Computed values

* Ti3Be7Si2 in C2, spin-orbit: if heavy: DFT-r2SCAN ρph(300 K) along the best-conducting direction (r2SCAN, SOC-corrected where applicable) 30.89 uOhm cm, resistivity anisotropy ρ_max/ρ_min (r2SCAN, with any spin-orbit correction) 1.35, phonon-limited resistivity at 77 K from the Ziman formula (r2SCAN, including any spin-orbit correction) 1.77 uOhm cm, temperature coefficient of the phonon-limited resistivity at 300 K 0.472 % per K, Drude relaxation time at 300 K (r2SCAN, with any spin-orbit correction) 56.1 fs, plasma energy ħω_p calculated with r2SCAN, including any SOC shift 1.55 eV